| compound | system | functional | remark | lower-bound estimate of lg[R(Mo(110))/R(fluorinated Al$_{2}$O$_{3}$)], T = 250 °C | lower-bound estimate of lg[R(Mo(110))/R(fluorinated Al$_{2}$O$_{3}$)], T = 400 °C | lower-bound estimate of lg[R(Mo(110))/R(fluorinated Al$_{2}$O$_{3}$)], T = 550 °C | upper limit of log10 of the uptake rate on Mo(110) over that on fluorinated Al$_{2}$O$_{3}$ at 250 °C | upper limit of log10 of the uptake rate on Mo(110) over that on fluorinated Al$_{2}$O$_{3}$ at 400 °C | upper limit of log10 of the uptake rate on Mo(110) over that on fluorinated Al$_{2}$O$_{3}$ at 550 °C |
|---|---|---|---|---|---|---|---|---|---|
| bare Mo(110) compared with amorphous Al$_{2}$O$_{3}$ with 7.2 F per nm² | initial uptake of MoCl5 with no inhibitor, precursor at 10 Pa | transition-state theory on rev-vdW-DF2//r2SCAN+rVV10 (no better than guessing on published processes) | this method missed its lab check on sticking probabilities; first steps on ideal surfaces, not a film's selectivity; one patch of a glass that a learned potential made; the limits are for a further step that takes 1 s or no time; the slab has a lower form; this approach missed its lab check on selectivity; uptake on Mo(110) may be too high; uptake on fluorinated Al2O3 may be too low | 0.0 | 0.0 | 0.2 | 11.2 | 12.8 | 13.9 |